With ωB97X-D3(BJ), we obtain for gaseous OsOCl⁺ (triplet, cation of: chlorooxoosmium) (remark: a ground state's spin is unsure) a Os-O distance of 1.629 Å, a Os-Cl distance of 2.131 Å and a Cl-Os-O angle of 131 degrees.
With ωB97X-D3(BJ), we obtain for gaseous OsOF4 (name: tetrafluorooxoosmium) a Os-O distance of 1.621 Å, a Os-F distance (center to ligand) of 1.857 Å, a smallest F-Os-F angle of 83 degrees, a largest F-Os-F angle of 139 degrees and a F-Os-O angle of 111 degrees.
Calculations on gaseous OsO3F⁺ (singlet, cation of: fluorotrioxoosmium) with ωB97X-D3(BJ) yield a Os-O distance (center to ligand) of 1.655 Å, a Os-F distance of 1.796 Å, a F-Os-O angle of 110 degrees and a O-Os-O angle of 109 degrees.
Calculations on gaseous OsO⁻ (quartet, anion of: osmium monoxide) with ωB97X-D3(BJ) yield a Os-O distance of 1.721 Å.
With ωB97X-D3(BJ), we obtain for gaseous OsOCl4⁻ (doublet, anion of: tetrachlorooxoosmium) a Os-O distance of 1.679 Å, a shortest Os-Cl distance (center to ligand) of 2.256 Å, a longest Os-Cl distance (center to ligand) of 2.358 Å, a smallest Cl-Os-Cl angle of 88 degrees, a largest Cl-Os-Cl angle of 171 degrees and a smallest Cl-Os-O angle of 94 degrees.